DFT results

Formula, Space group, Functional, Result
BeCN2, "Cm, #8", r²SCAN+rVV10, mh* along b 0.41 m_e; effective hole mass along the crystallographic c axis 1.8 m_e
LiBiF6, R-3, DFT (r2SCAN), hole effective mass mh* in the (001) plane 11 m_e; effective hole mass along the crystallographic c axis 16 m_e
Cu9O2(PO4)4(OH)2, P-1, DFT (r2SCAN), valence-band hole effective mass at an angle of 4° to the reciprocal axis a* 6.6 m_e; hole effective mass along [011] 23 m_e
WRb2Br2Cl4, "I4/mmm, #139", r²SCAN+U+rVV10, hole effective mass mh* in the (001) plane 7.8 m_e; effective hole mass along the crystallographic c axis 6.6 m_e
BiZnInF6, P312, DFT (r2SCAN), hole effective mass mh* in the (001) plane 2.6 m_e; effective hole mass along the crystallographic c axis 1.6 m_e
TlCuHgS2, P2/c, r²SCAN+rVV10, effective hole mass 14° away from the [10−1] direction 0.67 m_e; mh* along b 0.83 m_e; effective hole mass 10° away from the [101] direction 1.5 m_e
Bi2YO4F, "P4/mmm, #123", DFT (r2SCAN), hole effective mass mh* in the (001) plane 2.4 m_e; effective hole mass along the crystallographic c axis 0.56 m_e
SnLiAsF6, "P3, #143", r²SCAN+rVV10, hole effective mass mh* in the (001) plane 8.8 m_e; effective hole mass along the crystallographic c axis 3.8 m_e